DFT results

At the DFT (r2SCAN) level, ScTi2N2 (space group Immm) shows a magnetic moment of 0.00 μB per atom.
According to r2SCAN+rVV10, germanium tetrafluoride (space group I-43m, no. 217) has a magnetic moment of 0.00 μB per atom.
At the r2SCAN+rVV10 level, zinc-blende cadmium sulfide (space group F-43m, no. 216) shows a magnetic moment of 0.00 μB per atom.
At the DFT (r2SCAN) level, C40 TaSi2 (space group P6422) shows a magnetic moment of 0.00 μB per atom.
At the DFT (r2SCAN) level, Sc2CoCuSn2 (space group P3m1, no. 156) shows a magnetic moment of 0.00 μB per atom.
At the DFT (r2SCAN) level, Zr6C5 (space group C2/m) shows a magnetic moment of 0.00 μB per atom.
At the DFT (r2SCAN) level, Sn5O2(PO4)2 (space group P-1, no. 2) shows a magnetic moment of 0.00 μB per atom.
At the r2SCAN+rVV10 level, rock-salt lutetium monotelluride (space group Fm-3m, no. 225) shows a magnetic moment of 0.00 μB per atom.